compound  space group  system  method  remark  result
amorphous SiO2 with a surface OH density of 4.1 nm⁻²  -  surface O atom (bonded to H and Si, and to Ru of the adsorbate; donating an H bond to O; 1.6 Å below the adsorbate-free surface's top heavy atom) beside the adsorbed product of the step O-H* + O-Ru(EtCp)* → (O)2Ru* + EtCpH (earlier: Ru(EtCp)(dmpd) binds at O-H and loses dmpd as Hdmpd; dmpd = 2,4-dimethylpentadienyl), coverage 0.69 per nm²  r2SCAN+rVV10  one small patch, and a learned potential made the glass; the surface is metastable, as it has a lower form; the product may have lower forms  bonded O–H distance 0.96 Å; bonded O–Si distance 1.67 Å; O–Ru bond length to the adsorbate 2.43 Å; hydrogen-bond distance from the donated H to the O acceptor 2.25 Å
zinc-blende InAs  F-43m  Br on As's site, charge +2, no free-carrier scattering, 1e20 defects/cm³  HSE06 (partly with r2SCAN force constants) + T-matrix and Boltzmann transport  the same calculation in r2SCAN missed its lab check on dopants that give free carriers; the defect's scattering is probably a little low  phonon heat conductivity at a temperature of 200 K 18.7 W m⁻¹ K⁻¹; phonon heat conductivity at a temperature of 400 K 10.8 W m⁻¹ K⁻¹; phonon heat conductivity at a temperature of 600 K 7.58 W m⁻¹ K⁻¹
HfZrO4  Pc  W on Hf's site next to interstitial H, net spin 1 μB at charge 0 and 2 μB at charge -1, in a metastable form at charge 0  HISS  such values missed their lab check  PL FWHM (0 K, electron capture, initial charge 0) 0.59 eV
SiH2I2(a) → SiH2I(a) + I(a) on Si-terminated t-MoSi2(112) predosed to a coverage of 19.4 Mo atoms/nm²  -  1.24 nm² cell  RPBE//rev-vdW-DF2  the surface itself rearranges; the layer rearranges into a lower form than its reference; an adsorbed state may be short-lived; the path may rise further; only an estimate, as no saddle converged; a reactant or product has no intact minimum; further bonds break past the saddle  Ea of the reverse step, with the products adsorbed apart as the reference 3.75 eV
γ-InSe:Cl (R3m) with 6.25% of Se replaced by Cl (1.1 × 10^21 cm^-3)  -  bulk layered crystal, periodic array of neutral dopants, site beside 3 In (in its layer's upper half, along z), at the undoped r2SCAN+rVV10 lattice, no spin-orbit coupling  LAK on r2SCAN+rVV10 geometries  the same calculation in HSE06 missed its lab check  cc component of the optical mass tensor for undoped host bands rigidly filled to the same electron density 0.414 mₑ; optical effective mass perpendicular to the c axis (undoped host, rigid bands, same electron concentration) 0.417 mₑ
CH3CH(CH3)OH* → CH3CH(CH3)O* + H* on Ir(111) with 2.5 nm⁻² of preadsorbed N,N'-dimethylacetamidinate  -  1.61 nm² cell, Me-amd: N,N'-dimethylacetamidinate  r2SCAN+rVV10//rev-vdW-DF2  the same calculation in rev-vdW-DF2 missed its lab check on clean surfaces' barriers; it binds differently on the clean surface; the clean surface's cell may differ in width  ΔΔE_TS (covered − clean, each vs. gas phase) 0.11 eV
individual Si atom on the (100) surface of Pd  -  -  r2SCAN+rVV10  this method missed its lab check on barriers; the slab's magnetism may be an artefact  lowest hopping diffusion barrier 1.705 eV; adatom–substrate atom exchange barrier 0.566 eV
gas-phase ligand-exchange reaction NiCl2 + AlI3 → NiClI + AlClI2  -  -  ωB97M-V//ωB97X-D3(BJ)  not checked against measurements  enthalpy of reaction at 298 K -27.5 kJ mol⁻¹; ΔrG(100 °C, 1 bar) -33.7 kJ mol⁻¹; ΔrG(200 °C, 1 bar) -35.5 kJ mol⁻¹; ΔrG(300 °C, 1 bar) -37.3 kJ mol⁻¹; ΔrG(400 °C, 1 bar) -39.2 kJ mol⁻¹
gaseous GaCl2(hfac)  -  name: dichloro(hexafluoroacetylacetonato)gallium  binary-encounter-Bethe (BEB) theory on G0W0 levels//ωB97X-D3(BJ)  not checked against measurements  electron impact energy at maximum σ_ion 98 eV
amorphous Ga-Zn oxide (Ga:Zn = 1:2)  -  Zn atom (bonded to 4 O at 1.88 to 2.12 Å), defect-free, quenched sample 3  LAK on r2SCAN geometries  such values missed their lab check; a learned potential made the glass  nuclear quadrupole coupling constant C_Q of ⁶⁷Zn 30.0 MHz
Mg/W co-doped rocksalt GaN with 6.25% Mg and 2.08% W on the cation sites  -  stress-free, one quasi-random Ga44Mg3WN48 cell  HSE06 on r2SCAN+rVV10 geometries  not checked against measurements  E_VBM − E_VBM(wurtzite), aligned at the anions -0.04 eV; ΔCBM vs. wurtzite, anion alignment -0.51 eV
diamond-cubic germanium  Fd-3m  point defect Au_Ge, in its lowest form at each charge  DD-r2SCAN  the spin is unsure  charge-state -1 relaxation volume, Fermi level pinned to the valence band edge 4.1 Å³; Ω_rel for q = -1 with EF at the conduction-band minimum -3.7 Å³; lower bound over defect orientations of the formation energy change per unit tensile biaxial strain in the (001) plane, charge -1, Fermi level at VBM -161 meV/%; largest (most positive) strain derivative of the formation energy among defect orientations, (001) biaxial tension, charge state -1, Fermi level at the valence band maximum 44 meV/%; strain derivative of the defect formation energy for uniaxial stress along [110] (tensile strain positive), charge state -1, EF at the VBM, minimum over defect orientations -79 meV/%; maximum strain derivative of the defect formation energy over orientations, uniaxial tension along [110], charge state -1, Fermi level at the VBM 21 meV/%
H2O* → OH* + H* on Mo(110) precovered with 5.3 Cl/nm²  -  1.12 nm² cell  harmonic transition-state theory on optB88-vdW//rev-vdW-DF2  the same calculation in rev-vdW-DF2 missed its lab check on clean surfaces' barriers; any barrier to entering the layer is left out  log10 of the reactive sticking coefficient at 300 °C, neglecting site blocking by the layer -3.7
amorphous HfO2 with 6.7 OH per nm²  -  reaction O-AlMeCl* + H2O → O-AlCl(OH)* + CH4 (co-reactant's ligand exchange; following O-H* + AlMe2Cl → O-AlMeCl* + CH4; the grafted Al is bonded to one O and one OH of the surface), 1.19 nm² cell  r2SCAN+rVV10  one patch of a glass that a learned potential made  TS bond length of the new H-C bond 1.31 Å; TS bond length of the new Al-O bond 2.67 Å; TS bond length of the scissile O-H bond 1.33 Å; TS bond length of the scissile Al-C bond 2.10 Å; imaginary wavenumber of the transition state (lower limit) 797 1/cm
hydroxylated α-Al2O3 (0001) with a bridging OH density of 15.3 nm⁻²  -  reaction O-H* + Ge(OEt)4 → O-Ge(OEt)3* + EtOH (first ligand exchange), 1.37 nm² cell  RPBE//r2SCAN+rVV10  not checked against measurements  energy change on reactant adsorption (adsorbed minus separated) 1.01 eV; energy of reaction ΔEr (reactants and products both separated) 0.41 eV; energy of reaction ΔEr at the most favourable site studied (reactants and products both separated) 0.27 eV; reaction energy ΔEr before product desorption, referenced to the separated reactants 0.43 eV; desorption energy E_des of the gaseous product -0.02 eV
non-crystalline In–Ga–Zn oxide with [In]:[Ga]:[Zn] = 2:3:1  -  O atom (bonded to 1 In, 2 Ga and 1 Zn; to 1 In, 1 Ga and 1 Zn without the defect; 3.33 Å from the defect) at interstitial H (charge +1; as a hydroxyl; nearest metals Ga at 2.6 Å, In at 2.7 Å, In at 2.7 Å, Zn at 3.2 Å and Ga at 3.2 Å)  DFT-r2SCAN  not checked against measurements; a learned potential made the glass; includes a lasting rearrangement of the glass; without the cell's charged background, about 0.2 eV higher per unit of positive charge; with the core hole its sign may differ  O 1s binding energy shift in the initial-state approximation, relative to the O mean in the pristine film 0.02 eV; initial-state O 1s core-level binding energy shift relative to the same atom in the defect-free structure 0.07 eV